Simulation summary

Calculations on an atomically thin sheet of Ta$_4$PtPdS$_4$Se$_8$ with HSE06 (remark: doubtful: it includes the strain energy of another functional's geometry) yield a mixing energy relative to isostructural PdTa$_2$S$_2$Se$_4$ and PtTa$_2$S$_2$Se$_4$ sheets of -0.722 meV per atom.